Task: estimate the r2SCAN+D4 result for AuSBr (P2_1/c, No. 14).
Answer: heat of formation -0.1 eV/atom

Task: estimate the r2SCAN+U result for NiRuOF7 (C2/m, No. 12).
Answer: heat of formation -1.9 eV/atom

Q: What does r²SCAN give for silver tantalate (F-43m, No. 216)?
A: The heat of formation is -2.2 eV/atom.

Task: estimate the r2SCAN+U+rVV10 result for Mn2OI2 (I4/mmm).
Answer: heat of formation -1.2 eV/atom

Task: estimate the HSEsol result for SrAg2SnSe4 (Ama2).
Answer: heat of formation -0.8 eV/atom

Q: What does r2SCAN+U give for LiNiF4 (C2/m, No. 12)?
A: The heat of formation is -2.3 eV/atom.

Q: What does PBE give for KBaVS4 (P21/m)?
A: The heat of formation is -1.4 eV/atom.

Q: What does PBEsol give for U2Ni3Si (P6_3/mmc, No. 194)?
A: The heat of formation is -0.4 eV/atom.

Q: What does r²SCAN give for Ta2Se3 (P2_1/m, No. 11)?
A: The heat of formation is -0.9 eV/atom.

Q: What does r²SCAN give for Li3BeF5 (P4/nmm, No. 129)?
A: The heat of formation is -3.3 eV/atom.

Q: What does r2SCAN+rVV10 give for TlCuS (Pnma, No. 62)?
A: The heat of formation is -0.3 eV/atom.
In experiments on TlCuS (phase not stated), the formation enthalpy is -82.1 kJ/mol (298 K, EMF).

Q: What does r2SCAN+D4 give for BiF5 (C2/c)?
A: The heat of formation is -2.0 eV/atom.

Task: estimate the PBE0 result for Tl2SbF5 (Cm, No. 8).
Answer: heat of formation -2.1 eV/atom

Q: What does r2SCAN+rVV10 give for TlMn3O6 (C2/m, No. 12)?
A: The heat of formation is -1.9 eV/atom.

Task: estimate the r²SCAN result for LiGaSn (P63mc).
Answer: heat of formation -0.3 eV/atom

Task: estimate the r2SCAN+U result for Sr2NiPoO6 (C2/m).
Answer: heat of formation -2.0 eV/atom